compound; symmetry; case; theory; remark; result
AlB3N4; P-4m2; +1.2% biaxial strain in the (001) plane; GGA-PBEsol; -; "strain energy 4.045 meV/atom; direction-averaged in-plane stress σip (positive for tension) 7.777 GPa"
TaRu5Si4; P4/mmm; +0.75% biaxial strain in the (110) plane; r²SCAN; -; cell volume per atom 13 Å³/atom
Na2SrBr4; C2/m; -; MN15-L; -; electron band mass 0.40 m_0
Cs2MgI2Cl2; I4/mmm; -; GGA-PBEsol; -; electron band mass 0.39 m_0
BaSrAgBi; F-43m; -; HISS; -; theoretical lowest direct band-gap energy E_dir 0.651 eV
LaScTa2O8; C2; -; PBE0-1/3; -; cell volume per atom 12 Å³/atom
SrPtSi3; I4mm; -; rev-vdW-DF2; -; near-Fermi-level density of states (DOS, window half-width ≈ 0.2 eV) 0.309 states/eV per atom
KNaCdSnS4; I-4; -; r²SCAN; -; ΔHf -1.0 eV atom⁻¹
HfTiCN; Pmn21; -; r²SCAN; -; "electron-phonon coupling parameter 0.512; electron mean free path λ (300 K) 5.266 nm"
KInO2; P63/mmc; -; GGA-PBEsol; without LO-TO splitting; top zone-centre optical mode 495 1/cm
Mg2ZnCu3; R-3m; -; SevenNet-0 (machine-learned potential); without LO-TO splitting; top zone-centre optical mode 285 1/cm
AgIn2SbS2; I-4m2; -; SCAN; doubtful: it includes the strain energy of another functional's geometry; ΔHf -0.3 eV atom⁻¹
VWSe2Te2; P3m1; -; r2SCAN+rVV10; -; ΔHf -0.5 eV atom⁻¹
In2Ga2P3As; P3m1; -; r²SCAN; -; lowest optical-branch frequency at the BZ center (negative for an imaginary mode) 46.97 1/cm
Fe2Co; P-3m1; -1.5% biaxial strain parallel to (0001); GGA-PBEsol; -; theoretical band gap Eg 0.0 eV
chalcopyrite ZnGeAs2; I-42d; +2.4% biaxial strain in the (001) plane; r²SCAN; -; "strain energy 8.662 meV/atom; direction-averaged in-plane stress σip (positive for tension) 2.481 GPa"